How well do first-principles methods describe rhombohedral PuGa3?

Lattice constant a: lab: 6.178 Å (β) | calculated: PBEsol 6.007 Å
Band gap: lab: 0 eV (rhombohedral, a metal, no gap) | calculated: r²SCAN 0.00 eV
Lattice constant c: lab: 28.031 Å (β) | calculated: PBEsol 28.2 Å